DFT results

YZn(110) [Pm-3m] covered by TiW(110) [Fd-3m] [bcc (110)]
functional: r2SCAN+rVV10
ideal work of separation: 3.13 J/m2
minimum atom–atom distance between film and substrate: 2.74 angstrom
contact potential difference: 0.99 eV

Y<sub>2</sub>Ti<sub>2</sub>O<sub>7</sub>(110) [Fd-3m] covered by TaSb<sub>2</sub>(001) [C2/m]
functional: r2SCAN+rVV10
remark: this method failed a lab check: work of separation
ideal work of separation: 1.34 J/m2